DFT results

In vacancy with 3 added H atoms near the amorphous Al2O3/amorphous In3GaZn2O8 interface, within non-crystalline In3GaZn2O8, 2.3 Å from interface no. 1 by HSE06 (remark: one site in one model; the defect moves or rebonds away from this site; not checked against measurements) -> total energy gain from adding 3 free H atoms, charge state +1 throughout 12.46 eV, binding energy against dissociation into 3 free H atoms (positive = bound), at EF = EV + Eg/2 of amorphous In3GaZn2O8 13.27 eV